Simulation summary

With SCAN, we obtain for hexagonal Bi2InGaO6 [P-6m2] (at 1.5 gigapascals) a mean electron mass of 0.38 electron masses.
Calculations on orthorhombic Mg2Cd3Hg3Te8 [P222] with GLLB-SC yield a mean electron mass of 0.08 electron masses.
Calculations on tetragonal Sr2AlTaO6 [P4/mmm] ((110) in-plane biaxial strain of +0.75%) with r2SCAN (remark: doubtful) yield a mean electron mass of 0.43 electron masses.
With PBEsol, we obtain for cubic BaSrTi2O6 [Fm-3m] a mean electron mass of 0.55 electron masses.